First-principles data

| crystal | system | functional | remark | infrared band strength per cell for out-of-plane polarisation [km/mol] |
|---|---|---|---|---|
| hydrogen-covered 2×1 silicon (001) surface | band of the bend of GeH bonded to three Si (2 modes per cell) at the reacting site before the step BH3(g) + H* → BH2* + H2(g) (at a surface Ge atom next to Si), computational cell 2.4 nm² in area | rev-vdW-DF2 | not checked against measurements | 0.2 |
| alpha-cristobalite SiO2 (101) surface carrying 4.9 × 10¹⁴ single silanols/cm² | band of the bend of CH bonded to two C and Hf (mixed with the C-C stretch of CH bonded to two C and Hf; the highest in wavenumber of 6 such; 2 modes per cell) at the reacting site after the step O-H* + HfCp(NMe2)3 → O-Hf(C5H5)(NMe2)2* + HNMe2, computational cell 1.6 nm² in area | rev-vdW-DF2 | not checked against measurements; the product may have lower forms | 3.1 |